Relaxed structures from a DFT study of the gas-phase protolysis WBr5 + N2H4 → W(NH2NH)Br4 + HBr

They can include metastable forms and fragments. Learned potentials proposed many of the starting structures.

A free molecule (4 Br, 3 H, 2 N and 1 W atoms, doublet), relaxed in ωB97X-D3(BJ):
10
pbc="F F F"
W 0.681 -0.248 -0.505
Br 2.697 0.971 -0.981
Br -0.157 -2.108 -1.827
Br 1.813 -1.828 0.986
Br -0.6 1.254 -2.059
N -0.02 0.838 0.967
H -0.345 1.792 0.858
N -1.026 -0.127 0.741
H -1.874 0.204 0.288
H -1.17 -0.748 1.53
